- Sc₂MnO (R3m, rhombohedral): WC (remark: doubtful: it includes the strain energy of another functional's geometry) E_form -1.36 eV atom⁻¹
- Pb₂Pt₂Pd (R-3m, rhombohedral): HSE06 DOS within ~0.2 eV of EF 0.344 states/eV per atom, Hill shear modulus 13.99 GPa, isotropic Young's modulus in the Voigt–Reuss–Hill (VRH) scheme 40.22 GPa, elastic tensor component C11 121.5 GPa, elastic tensor component C12 110.2 GPa, elastic tensor component C13 94.59 GPa
- SnPbGe3Si3 (Pm): SevenNet-0 (machine-learned potential) E_form 0.19 eV atom⁻¹
- Hf₃S₅Te (P3m1, trigonal): rev-vdW-DF2 (remark: doubtful: it includes the strain energy of another functional's geometry) E_form -1.56 eV atom⁻¹
- Y₂LuLaO₆ (Pm, monoclinic), +0.5% [100] uniaxial strain: PBEsol static dielectric constant 20.9
- SrB₂C₂ (I4/mcm, tetragonal): PBEsol+D3(BJ) (remark: doubtful: the gap is so narrow that the bands may be inverted) electron effective mass 0.68 mₑ
- NaK₂H₃F₆ (C2/m, monoclinic): LDA E_form -2.48 eV atom⁻¹
- chalcopyrite CuBSe₂: WC volume per atom 16.9 Å^3/atom